At the PBEsol ΔSCF on r2SCAN+rVV10 geometries level, a Cl atom (bonded to Al; accepting an H bond from O; Cl-Al 2.19 Å; one of 3 alike) of intact adsorbed Al2Cl6 on α-Al₂O₃ (0001) (hydroxylated, bridging OH: 15.3 nm⁻²) (adsorption density 0.73 nm⁻²) (remark: its lab check passed, but had no case like this; partly dissociated, with a bond stretched by over 18%) shows a Cl 2p3/2 binding energy (referenced to the vacuum level of the adsorbate-free surface, calibrated to one measured line) of 202.23 eV.